Simulation summary

Compound; Symmetry; System; Theory; Remark; Result
clean TiN(100) surface; -; "Cl atom (bonded to Ti of the surface; one of 2 alike) of the adsorbed product of the step MoO2Cl* → MoO2* + Cl* (earlier: MoO2Cl2 dissociates at its bond to Cl), 0.86 nm⁻² coverage"; r2SCAN on r2SCAN+rVV10 geometries; the product may have lower forms; "atoms-in-molecules (AIM) charge on Cl in the ground state -0.65 e; final-state partial charge on Cl from Bader analysis, including the charge of the core hole 0.00 e; Bader electrons gained by the adsorbate upon core-hole creation (overestimates the charge transfer) 0.47; CLS_max − CLS_min for Cl 2p3/2 over like atoms (initial state) 0.05 eV"
gas-phase ion-pair formation e⁻ + Si(tBu)Cl2 → Si(tBu)Cl⁺ + Cl⁻ + e⁻; -; -; r2SCAN-D4//ωB97X-D3(BJ); not checked against measurements; E_th (thermochemical, 0 K) 7.90 eV
the reaction Si(CH3)(N(CH3)2)* → N(CH3)2* + SiCH3* on Mo(110); -; -; harmonic transition-state theory on r2SCAN+rVV10//rev-vdW-DF2; the same calculation in rev-vdW-DF2 missed its lab check on barriers; "log10 k_fwd (s⁻¹) at 200 °C 10.4; log10 k_fwd (s⁻¹) at 300 °C 10.9; log10 k_fwd (s⁻¹) at 400 °C 11.2; log10 k_b (s⁻¹ per site, unit coverages) at 300 °C 4.4"
amorphous In-Ga-Zn oxide (In:Ga:Zn = 1:1:4); -; "O atom (bonded to 3 Zn; 3.76 Å from the defect) at an O vacancy (charge 0; the missing O was bonded to 1 In, 1 Ga and 2 Zn; nearest metals Ga at 1.6 Å, Zn at 1.7 Å, In at 2.4 Å, Zn at 2.6 Å and Zn at 3.3 Å)"; LAK on r2SCAN geometries; "such values missed their lab check; a learned potential made the glass"; ¹⁷O QCC (C_Q) -3.59 MHz
free pair of neutral rhenium and platinum atoms; -; CM-frame energies, classical scattering off the repulsive wall of the lowest electronic state found; scalar-relativistic MP2; not checked against measurements; "momentum-transfer cross section at 100 eV 5.31 Å²; momentum-transfer cross section at 300 eV 3.65 Å²"
4H-SiC; P63mc; Cl on C's site next to a vacancy of C, 4H polytype, charge +2, spin 1/2, on the quasi-cubic site of C and the quasi-cubic site of C, about C1 symmetry, nucleus: C with 4 Si at 1.87 to 1.89 Å, 1.87 Å from the atom with the most spin, mean of 2 alike; PBEsol on HSE06 geometries; -; "¹³C Fermi contact term a 22.0 MHz; ¹³C anisotropic hyperfine parameter b (A∥ = a + 2b) 4.85 MHz; Voronoi spin population of the atom 0.052 electrons"
amorphous In-Zn-O with In:Zn = 1:1; -; "O atom (bonded to 2 In and 2 Zn; 2.56 Å from the defect) at an O vacancy holding two H (charge +2; as one H on metal and a hydroxyl; the missing O was bonded to 4 In; nearest metals In at 1.9 Å, In at 2.2 Å, In at 2.3 Å, In at 2.3 Å and Zn at 3.5 Å)"; DFT (r2SCAN); "not checked against measurements; a learned potential made the glass; without the cell's charged background, about 0.2 eV higher per unit of positive charge; with the core hole its sign may differ"; "initial-state O 1s core-level binding energy shift relative to the O average in the defect-free film 0.43 eV; initial-state chemical shift of the O 1s XPS binding energy from the same atom's defect-free value 0.30 eV"
gas-phase EI fragmentation CH2ClI + e⁻ → [CH2I]⁺ + Cl + 2e⁻; -; -; CCSD(T)//ωB97X-D3(BJ); -; E_th (thermochemical, 0 K) 11.57 eV
cerium-doped tetragonal-phase ZrO2 (P42/nmc), doping level 12.5% of cation sites; -; epitaxially strained to the (001) plane of the polar phase at -2% biaxial strain, in its own lowest-energy orientation, single Zr28Ce4O64 SQS; DFT-PBEsol; not checked against measurements; computed bandgap (counting any defect levels) 2.3 eV
ZnO; -; O-site As (As_O); DFT (r2SCAN); the spin is unsure; "number of unpaired electrons in the +3 charge state 0.0; number of unpaired electrons in the +1 charge state 2; number of unpaired electrons in the 0 charge state 1; number of unpaired electrons in the -1 charge state 0.0; As local moment for q = +1 (PAW sphere) 0.58 Bohr magnetons; As local moment for q = 0 (PAW sphere) 0.29 Bohr magnetons"
the reaction Al(CH3)2ClI* → Al(CH3)2Cl* + I* on Al-terminated Al3Ti(110); -; -; RPBE//rev-vdW-DF2; "this method puts whole depositions too far uphill; an adsorbate has partly split"; ΔE of reaction with adsorbates at infinite separation 0.17 eV
gas-phase reaction LaCl2(NHMe) → LaCl2 + NHMe; -; -; a collision-limit estimate on CCSD(T)//PBE0-D3(BJ); not checked against measurements; "common logarithm of an upper bound on the high-pressure-limit rate constant in s⁻¹ at 200 °C -24.1; common logarithm of an upper bound on the high-pressure-limit rate constant in s⁻¹ at 300 °C -16.7; common logarithm of an upper bound on the high-pressure-limit rate constant in s⁻¹ at 400 °C -11.5"
gaseous WF4Cl2; -; name: dichlorotetrafluorotungsten; ωB97M-V//ωB97X-D3(BJ); "not checked against measurements; far from the other functionals"; negative-ion vertical detachment energy 4.26 eV
NiSi; Pnma; Au migration by the interstitial mechanism, axes b < a < c; DFT (r2SCAN); -; "gold Bader net charge in the minimum-energy state -0.91 e; m_Au, lowest-energy state 0.0 Bohr magnetons; defect relaxation volume in the ground state 22.2 Å³; shortest Au-Si distance in the lowest-energy state 2.40 Å; shortest Au-Ni distance in the lowest-energy state 2.54 Å"
amorphous SiO2 with 4.1 OH per nm²; -; SiH4 adsorbed, 1.45 nm² cell, gas at 10 Pa; transition-state theory on r2SCAN+rVV10; "not checked against measurements; one patch of a glass that a learned potential made; the slab has a lower form"; log10 of the equilibrium fractional coverage by the intact molecule at 250 °C, ignoring reactions -7.4
amorphous Si3N4 with 4.3 NH2 and 4.3 NH per nm²; -; full inhibitor layer of trimethoxy(phenyl)silane (bound by SiPh(OMe)3 + H* → SiC8H11O2* + CH4O), 1.16 nm² cell, 1.7 molecules per nm²; r2SCAN+rVV10; "one patch of a glass that a learned potential made; the slab has a lower form; this layer may not form"; "highest occupied level of the slab relative to vacuum -4.44 eV; vacuum-referenced conduction band minimum (CBM) of the slab -1.30 eV"
Al; Fm-3m; B in an interstitial position (B_i); LAK + defect scattering theory; -; residual resistivity per atomic percent in the dilute limit 3.54 μΩ cm per at.%
gas-phase dissociative ionization e⁻ + GeF4(OMe2) → GeF4 + Me2O⁺ + 2 e⁻; -; -; ωB97M-V//ωB97X-D3(BJ); not checked against measurements; E_th (thermochemical, 0 K) 10.21 eV
SiF2I* → SiFI* + F* on the Si-terminated CoSi2(111) surface; -; -; RPBE//rev-vdW-DF2; -; activation energy from the adsorbed reactant 0.53 eV
the aqueous cleavage of the Si-O bond of Si(OH)3-OGa(OH)2(H2O) (a cluster model of a silicate of Ga) by water (helped by H3PO4); -; 3 further explicit waters, etchant at 1 mol/L, associative path; ωB97M-V/C-PCM//B3LYP-D4; "this method missed its lab check; includes the metal's uptake of water; the metal may hold too few waters; forms with a further bridge, which can be much lower, were left out"; "Gibbs free energy of association of the separated reactants into the reactant complex at 25 °C -14.8 kJ mol⁻¹; Gibbs free energy of the first intermediate (adduct) relative to the separated reactants at 25 °C 49.8 kJ mol⁻¹; Gibbs free energy of TS2 (2 H transfers) relative to the separated reactants at 25 °C 46.8 kJ mol⁻¹; Gibbs free energy of the second intermediate (adduct) relative to the separated reactants at 25 °C 49.1 kJ mol⁻¹; free energy of the third transition state (2 hydrogen transfers) relative to the isolated reactants at 25 °C 52.8 kJ mol⁻¹; relative Gibbs energy of intermediate 3 (adduct, 25 °C, separated reactants = 0) 59.7 kJ mol⁻¹"
alpha-Al2O3; R-3c; Ga–H defect pair (Ga_Al–H_i), defect charge of -1; DFT (r2SCAN); such values missed their lab check, which had only other elements; "initial-state shift in Al 2p core-electron binding energy (ΔCEBE) from its perfect-crystal value, for a single atom 2.5 Å from the defect center -0.16 eV; initial-state shift in Al 2p core-electron binding energy (ΔCEBE) from its perfect-crystal value, for a single atom 2.9 Å from the defect center -0.34 eV; initial-state contribution to the Al 2p XPS binding-energy shift from the pristine crystal, averaged over 3 atoms 3.0 Å from the defect centre -0.32 eV; initial-state shift in Al 2p core-electron binding energy (ΔCEBE) from its perfect-crystal value, for a single atom 3.7 Å from the defect center -0.50 eV"
Au; Fm-3m; freestanding 1.24-nm-thick (100)-oriented thin film, 6-layer slab at 300 K, current in the [011] direction; RPBE on rescaled r2SCAN geometries; not checked against measurements; "ballistic conductance per width G/W at -0.2 eV relative to the Fermi level 13.1 G₀/nm; ballistic conductance per width G/W at -0.1 eV relative to the Fermi level 13.2 G₀/nm; ballistic conductance per width G/W at +0.1 eV relative to the Fermi level 13.5 G₀/nm; ballistic conductance per width G/W at +0.2 eV relative to the Fermi level 13.7 G₀/nm"
antipolar orthorhombic (Pbca) HfO2 co-doped with 12.5 cat.% La and 12.5 cat.% Ta; -; σ = 0, single SQS configuration, Hf24La4Ta4O64; HSE06 on r2SCAN+rVV10 geometries; "not checked against measurements; the polar phase is strongly distorted"; energy relative to the polar orthorhombic Pca2_1 phase 10.0 meV per formula unit
bare (110) face of tungsten; -; "reaction Hf(NEtMe)4 → C12H31HfN4* + H* (by C-H scission; Hf(NEtMe)4 = tetrakis(ethylmethylamido)hafnium) at a full inhibitor layer of (dimethylamino)trimethylsilane (bound by SiMe3(NMe2) → SiC5H14N* + ½ H2; 2.0 per nm²), 1.48 nm² of surface per supercell"; rev-vdW-DF2//r2SCAN+rVV10; "not checked against measurements; the inhibitors move aside, over an unknown barrier"; "transition-state energy relative to the separated reactants 0.77 eV; change in transition-state energy on inhibition, inhibited minus uninhibited, most favourable site on each surface 3.60 eV; ΔE_rxn (separated reactants → adsorbed products) -0.30 eV"